| compound | symmetry | case | theory | remark | result |
|---|---|---|---|---|---|
| NbWS4 | P2/m | - | DFT-LDA | - | N(E) within ~0.4 eV of E_F 0.461 states/eV per atom |
| RuPd3Si8 | Pm-3m, #221 | - | DFT (PBEsol) | doubtful | N(E) within ~0.4 eV of E_F 0.234 states/eV per atom |
| Cu4CdCaO6 | Pmm2, #25 | (100) biaxial strain, ε = +1.5% | DFT (PBEsol) | - | N(E) within ~0.4 eV of E_F 0.292 states/eV per atom; E(ε) − E(0) 1.655 meV per atom; average in-plane normal stress (+ tensile, − compressive) 1.511 GPa |
| Al8N5P3 | P3m1 | on the lattice of Ga8N5P3 | r2SCAN meta-GGA | - | N(E) within ~0.4 eV of E_F 0.028 states/eV per atom |
| La3SbBiAs | C2/c, #15 | at 2 GPa | DFT (PBEsol) | - | N(E) within ~0.4 eV of E_F 0.225 states/eV per atom |
| AgBaO2 | Cmmm, #65 | - | r2SCAN+rVV10 | - | N(E) within ~0.4 eV of E_F 0.171 states/eV per atom |
| ZnWNb2 | P4/mmm, #123 | - | r2SCAN meta-GGA | - | N(E) within ~0.4 eV of E_F 0.505 states/eV per atom |
| Sn5InNi2Sr2 | Amm2, #38 | - | r2SCAN meta-GGA | - | N(E) within ~0.4 eV of E_F 0.356 states/eV per atom; highest Gamma-point phonon wavenumber of the calculated cell 222.5 cm-1 |